Simulation summary

r²SCAN predicts that TaFeGe (space group Amm2) has a modulus of rigidity of 94 GPa and a Young's modulus of elasticity of 241 GPa.
r²SCAN gives AgNbO3 (space group Im-3) a magnetic moment of 0.0 μB/atom.
r²SCAN+rVV10 gives LiH5TeO6 (space group P1, No. 1) a cell volume per atom of 9 Å³/atom.
r²SCAN predicts that PbAgF6 (space group P-1, No. 2) has a F2 release energy of 2.16 eV per molecule and a weight fraction released as F2 in the first step of 4.4 %.
r²SCAN predicts that Pd2BiLiO4 (space group P4/nmm, No. 129) has a magnetic moment of 0.0 μB/atom.
DD-r²SCANH predicts that Si3B4O12 (space group R3, No. 146) has a bandgap difference (lowest direct − fundamental, DD-r2SCANH) of 0.13 eV.
r²SCAN+rVV10 predicts that ScCsBr3 (space group P63/mmc, No. 194) has a D_calc of 4.36 g/cc, an energy relative to the most stable decomposition products of -3 meV per atom, a cohesion energy of 3.83 eV per atom and a D(EF) of 0.38 per eV per atom.
r²SCAN gives ZrMn2Fe4Ga6 (space group Immm) a computed band gap of 0.0 eV.
r²SCAN+U gives Fe3NiO6 (space group R3, No. 146) a D_calc of 5.37 g/cc, an energy relative to the most stable decomposition products of 68 meV per atom and a D(EF) of 0.27 per eV per atom.
r²SCAN+U+rVV10 gives CrScF5 (space group C2/m, No. 12) a computed band gap of 2.8 eV.
r²SCAN predicts that manganese bismuthide (MnBi) (space group P4/mmm, No. 123) has a D_calc of 9.45 g/cc, an energy relative to the most stable decomposition products of 243 meV per atom, a cohesion energy of 2.56 eV per atom and a D(EF) of 0.52 per eV per atom. As measured, MnBi (hexagonal, P63/mmc) has a density of 8.8 g/cm³.
r²SCAN+U predicts that Na2MnC2O6 (space group R-3m, No. 166) has a computed Eg^dir of 3.72 eV.